DFT results

Calculations on the (110) facet of Pb₄SnSSe₄ (space group C2/m) (8.1 Å thick) with DFT-LDA yield an ionization potential of 4.88 eV.
With r²SCAN, we obtain for La₂Rh₃NiAs₄ (space group P4̄m2) a formation energy of -1.01 eV per atom.
Calculations on Ti₂Ta (space group P6/mmm) with GGA-PBEsol yield a calculated band gap of 0.00 eV.
Calculations on CaCu2O3 (space group Pmmn) with LAK yield a density of states within about 0.4 eV of the Fermi level of 0.279 states/eV per atom.
Calculations on the (101̄1) facet of RhPt₂Ga₂ (space group P3̄m1) (8.8 Å thick) with HSE12 yield a density of states within about 0.2 eV of the Fermi level of 0.274 states/eV per atom.
With MS0, we obtain for the (112̄0) facet of K₂Na₂HgAs₂ (space group R3̄m) (5.3 Å thick) an ionization potential of 3.03 eV.
With GGA-PBEsol, we obtain for the (112̄0) facet of V₆WO₁₂ (space group R3̄) (8.9 Å thick) a net magnetic moment of 0.63 μB per atom.
Calculations on the (111) facet of L12 UPb₃ (10.9 Å thick) with optPBE-vdW (remark: not the ground state; doubtful: the cell isn't fully relaxed) yield a density of states within about 0.2 eV of the Fermi level of 2.549 states/eV per atom, a spin polarisation near the Fermi level of 76.55 % and a largest spin moment on one atom of 2.602 μB.